HSEsol run on WInO4 (space group Cmmm) finished: D(E) averaged from about 0.2 eV below to about 0.2 eV above EF = 0.105 states/eV per atom
HSE12 run on (110)-oriented Mo4Ta5Hf surface (space group P4/mmm, no. 123), 9.1 Å thick finished: D(E) averaged from about 0.2 eV below to about 0.2 eV above EF = 0.523 states/eV per atom
DFT-r2SCAN run on La2BaO2 (space group I4/mmm, no. 139) finished: D(E) averaged from about 0.2 eV below to about 0.2 eV above EF = 0.869 states/eV per atom
WC run on NbW3Mo2 (space group P4/mmm), (101) surface, 12.0 Å film finished: D(E) averaged from about 0.2 eV below to about 0.2 eV above EF = 0.666 states/eV per atom
r2SCAN+SOC run on (100)-oriented Pd2SrSb surface (space group Pnma, no. 62), 7.8 Å thick finished: D(E) averaged from about 0.2 eV below to about 0.2 eV above EF = 0.654 states/eV per atom
DFT-PBEsol run on Co3IrTe8 (space group C2/m, no. 12), two-dimensional (2D) nanosheet, layer number N = 1 finished: D(E) averaged from about 0.2 eV below to about 0.2 eV above EF = 0.628 states/eV per atom
DFT-HSE06 run on Y4BiTe3 (space group I4/mmm) finished: D(E) averaged from about 0.2 eV below to about 0.2 eV above EF = 0.448 states/eV per atom
WC run on (110)-oriented GaNi2Si surface (space group P4/mmm, no. 123), 5.9 Å thick finished: D(E) averaged from about 0.2 eV below to about 0.2 eV above EF = 0.452 states/eV per atom
DFT-r2SCAN run on (100)-oriented Al4CuNiRu2 surface (space group I4mm, no. 107), 6.0 Å thick finished: D(E) averaged from about 0.2 eV below to about 0.2 eV above EF = 0.603 states/eV per atom
DFT-r2SCAN run on (100)-oriented CuAsSe surface (space group Pnma, no. 62), 11.6 Å thick finished: D(E) averaged from about 0.2 eV below to about 0.2 eV above EF = 0.053 states/eV per atom
DFT-HSE06 run on NiTaTi2 (space group P4/mmm, no. 123) finished: D(E) averaged from about 0.2 eV below to about 0.2 eV above EF = 0.523 states/eV per atom, mean magnitude of the group velocity on the Fermi surface = 3.601 10⁵ m/s
DFT-PBEsol run on (10-10)-oriented GaCuU surface (space group P63/mmc, no. 194), 7.9 Å thick finished: D(E) averaged from about 0.2 eV below to about 0.2 eV above EF = 1.747 states/eV per atom, spin polarisation in the vicinity of the Fermi level = 44.44 %, maximum site-projected spin moment = 1.721 Bohr magnetons
LDA (VWN) run on CeSb (cerium antimonide) (space group Fm-3m, no. 225) finished: D(E) averaged from about 0.2 eV below to about 0.2 eV above EF = 5.440 states/eV per atom, mean magnitude of the group velocity on the Fermi surface = 0.500 10⁵ m/s, spin polarisation in the vicinity of the Fermi level = 88.04 %, maximum site-projected spin moment = 0.712 Bohr magnetons; vs lab value: ordered moment = 2.06 μB (NaCl structure, for Ce)
SG4 run on (101)-oriented Zn2NiSc3 surface (space group P4/mmm, no. 123), 12.3 Å thick finished: D(E) averaged from about 0.2 eV below to about 0.2 eV above EF = 0.819 states/eV per atom
BEEF-vdW run on Ta2Nb3Ru (space group Cmmm), (010) surface, 6.8 Å film finished: D(E) averaged from about 0.2 eV below to about 0.2 eV above EF = 1.167 states/eV per atom